## Si(100)-2×1 with both atoms of every dimer capped by a single H, reaction Si-H* + MgCp2 → Si-Mg(C5H5)* + CpH (ligand exchange on a hydrogen-ended surface), 1.18 nm² supercell
r2SCAN+rVV10 results
d(Mg-Si) of the new bond, product: 2.55 angstrom